formula & space group & functional & remark & calculated energy gap including spin-orbit interaction [eV] & experiment \\
\hline
Mo2 Te6 Ti1 & C2/m, No. 12 & r2SCAN+rVV10 & - & 0.00 & - \\
TaFeRu2 & Fm-3m & r2SCAN & - & 0.00 & - \\
Li4 Mn1 Nb1 O12 W2 & P1, No. 1 & HSE06 & - & 2.12 & - \\
Ca2 Fe1 Ge4 Ir3 & P4̄m2, No. 115 & r2SCAN & - & 0.00 & - \\
Hg1 P1 Sb1 & P3m1, No. 156 & HSE06 & - & 0.00 & - \\
As1 Au1 Te2 Y4 & P2/m, No. 10 & r2SCAN+rVV10 & - & 0.00 & - \\
Mn4Pd5Pt & C2/m & r2SCAN & - & 0.00 & - \\
Au1 In3 Sr1 & I4mm, No. 107 & r2SCAN & - & 0.00 & - \\
BaAgGa2Sn & Imm2 & r2SCAN & - & 0.00 & - \\
Ca6 Pt1 Te2 & P6̄2m, No. 189 & r2SCAN+rVV10 & - & 0.00 & - \\
Hf1 Mn1 Ta1 & Imma, No. 74 & r2SCAN & - & 0.00 & - \\
Ni4IrCu3 & P2/c & r2SCAN & - & 0.00 & - \\
As1 Ge3 Ir4 La2 & P4̄m2, No. 115 & r2SCAN & - & 0.00 & - \\
Ce3 S8 Tl4 Y1 & R3̄m, No. 166 & r2SCAN+rVV10 & - & 0.69 & - \\
Ag1 Au4 Ti1 & Pmmm, No. 47 & r2SCAN & - & 0.00 & - \\
ordered La₄Sn₀.₅Ge₂.₅ & I4̄, No. 82 & HSE06 & - & 0.00 & - \\
In1 Na1 Pb1 & P4/nmm, No. 129 & HSE06 & - & 0.00 & - \\
Au4 Pd3 Sr2 & Fmmm, No. 69 & r2SCAN & - & 0.00 & - \\
PrPdPb & P-62m & r2SCAN & 4f levels left out & 0.00 & - \\
Cr5 Ir1 V6 & Immm, No. 71 & r2SCAN & - & 0.00 & - \\
Pt4CuZn8 & Pmm2 & r2SCAN & - & 0.00 & - \\
Ba1 Bi2 Cu1 S4 & Cmcm, No. 63 & HSE06 & - & 0.00 & - \\
Pt1 Zr1 & Cmcm, No. 63 & r2SCAN & - & 0.00 & band gap 0 eV (a metal, no gap) \\
Ac5 Am1 & Cmmm, No. 65 & r2SCAN & - & 0.00 & - \\
La1 Ni2 Sb2 & P4/nmm, No. 129 & r2SCAN & - & 0.00 & - \\
BaPd4Sn4 & I4/m & r2SCAN & - & 0.00 & - \\
C2 Hf4 Sb1 Te1 & P6̄m2, No. 187 & r2SCAN & - & 0.00 & - \\
Au1 Co2 La5 & I4/mcm, No. 140 & r2SCAN & - & 0.00 & - \\
Fe1 Ni1 O12 Ta4 & Cmmm, No. 65 & HSE06 & - & 2.51 & - \\
Pd4Pt3P2 & P-1 & HSE06 & - & 0.00 & - \\
Ir1 Mg1 Ni1 Sn1 & F4̄3m, No. 216 & r2SCAN & - & 0.00 & - \\
Ti5Bi2 & C2/m & r2SCAN & - & 0.00 & - \\